Simulation summary

At the DD-RSH-CAM level, F_{i} in bixbyite La2O3 shows a closest fluorine–lanthanum distance, charge state -1 of 2.47 Å.